Na2CaSbH in P4/mmm | r²SCAN+rVV10 | crystallographic density D_x 3.25 g/cc | energy above the lowest-energy combination of other phases 13 meV per atom | crystal binding energy relative to isolated atoms 2.64 eV/atom